Simulation summary

[HSE06] Si dangling bond (backed by three C) with added NH2 near the interface of SiO2 on the polar faces of 4H-SiC (model 3), in the 4H-SiC, 0.7 Å away from interface 1 with SiO2, Si face (0001) (remark: one site in one model; the site was built around H, so may be tight; a lower structure may be missing; its depth differs with its charge; not checked against measurements): BE relative to a free NH2 radical (positive = bound), charge state 0 initial and final = 4.42 eV, binding energy (positive if bound) relative to a free NH2 radical (Fermi level at the VBM of 4H-SiC) = 2.88 eV, binding energy (positive if bound) relative to a free NH2 radical (Fermi level at mid-gap of 4H-SiC) = 4.42 eV, binding energy (positive if bound) relative to a free NH2 radical (Fermi level at the CBM of 4H-SiC) = 4.12 eV